Computed values

reaction Ru(acac)(CO)2* → Ru(acac)(CO)* + CO* on Ru(10-11), acac: acetylacetonate / RPBE//rev-vdW-DF2 (remark: only an estimate, as no saddle converged) / energy barrier for the surface reaction from the adsorbed initial state 0.03 eV
MoCl4* → MoCl3* + Cl* on Mo(110) precovered with 10.7 Si/nm², 1.12 nm² cell / rev-vdW-DF2 (remark: this method missed its lab check on clean surfaces' barriers) / energy barrier for the surface reaction from the adsorbed initial state 0.10 eV / transition-state energy referenced to the vapor-phase reactant -2.23 eV / TS energy shift, covered minus clean surface, gas-referenced 3.35 eV